Simulation summary

## gas-phase reaction SiF3(OSiMe3) → SiF3 + OSiMe3
a collision-limit estimate on CCSD(T)//PBE0-D3(BJ) results
remark: not checked against measurements
upper bound on log10(k∞/s⁻¹) at 200 °C: -49.1
upper bound on log10(k∞/s⁻¹) at 300 °C: -37.2
upper bound on log10(k∞/s⁻¹) at 400 °C: -28.8

## the reaction CHCC* → CH* + C2* on Al-terminated Al3Ti(110)
harmonic transition-state theory on r2SCAN+rVV10//rev-vdW-DF2 results
remark: the same calculation in rev-vdW-DF2 missed its lab check on barriers
log10 k$_{f}$(200 °C) in s⁻¹: -5.2
log10 k$_{f}$(300 °C) in s⁻¹: -2.0
log10 k$_{f}$(400 °C) in s⁻¹: 0.3
log10 of the site-normalized backward rate constant in s⁻¹ at unit coverages, 300 °C: 4.0